DFT results

Crystal; Symmetry; Case; Theory; Remark; Result
GaAlSb2; P-4m2; Si on Al's site, an ordered alloy; r²SCAN+rVV10; -; Q_Bader(Si), q = +1 0.21 e
bare diamond(001) (2×1) surface; -; neutral Si atom on C's site, A = 1.01 nm² per surface cell; r²SCAN+rVV10; "includes a rearrangement of the surface; its electronic state is in doubt"; "Si Bader charge, top atomic layer 1.65 e; Bader charge of the Si atom (in the third atomic layer (under a dimer row)) 3.05 e"